Calculated properties

r²SCAN gives the Mg$_\text{Al}$ defect in AlSb (aluminium antimonide) (q = -1) a shortest Mg–Sb distance around Mg (×4) of 2.76 Å and a stretching force constant between magnesium and each of its 4 nearest antimony atoms of 4.1 eV/Å².